Calculated properties

[r2SCAN on rescaled PBEsol geometries] cobalt (P6_3/mmc, hexagonal), free-standing (0001) slab, 1.19 nm thick,, 6 atomic layers thick, top surface covered by an ordered oxygen overlayer at 9.6 atoms nm⁻²: largest atomic magnetic moment = 1.95 μB, lowest atomic magnetic moment (negative if opposed to the largest) = 0.09 μB, net sum of the atomic magnetic moments (per 13-atom cell) = 21.76 μB
[DFT (r2SCAN)] Rh2Si (Pnma), cleavage on the (001) plane, Co2Si-type structure, axes b < a < c, cut between atomic planes 0.80 Å apart, with Rh outermost on both sides (remark: r2SCAN probably overstates the clean faces' magnetism): largest atomic magnetic moment (at a rigid opening of 2.6 Å) = 0.29 μB, largest atomic magnetic moment (at a rigid opening of 3.6 Å) = 0.32 μB, largest atomic magnetic moment (rigidly separated, far apart) = 0.31 μB
[RPBE on rescaled r2SCAN geometries] AlOs (Pm-3m, cubic), isolated [110] nanowire with a diameter of 1.21 nm, made, 36-atom Al18Os18 repeat unit (remark: functionals differ widely on its moments): largest atomic magnetic moment = 0.34 μB, lowest atomic magnetic moment (negative if opposed to the largest) = 0.00 μB, net sum of the atomic magnetic moments (per 36-atom cell) = 1.52 μB
[PBEsol on rescaled r2SCAN geometries] niobium arsenide (I4_1md, tetragonal), free-standing (100) slab, 1.73 nm thick,, number of atomic layers N = 10 (remark: functionals differ widely on its moments): largest atomic magnetic moment = 0.00 μB